{"formula": "wurtzite GaN", "sg": "P63mc", "case": "Cd on Ga's site next to Ge on Ga's site, charge +1, spin 1/2, about C1 symmetry, nucleus: Ga with 4 N at 1.92 to 1.97 Å, 1.94 Å from the atom with the most spin", "xc": "hybrid DFT (HSE06)", "remark": "the isotropic part lacks core polarization", "Fermi contact term for ⁶⁹Ga [MHz]": -93.7, "b(⁶⁹Ga) (axial hf term, A∥ = a + 2b) [MHz]": 1.38}